Simulation summary

We ran PBEsol on HSE06 geometries on iron incorporated on the gallium sublattice adjacent to scandium incorporated on the gallium sublattice in GaN (gallium nitride) (charge +1, spin 2, about C1 symmetry, nucleus: Ga with 4 N at 1.93 to 2.00 Å, 3.18 Å from the atom with the most spin) and found that its C_Q(⁶⁹Ga) is 18.2 MHz and its local spin population from Voronoi analysis is 0.014 electrons.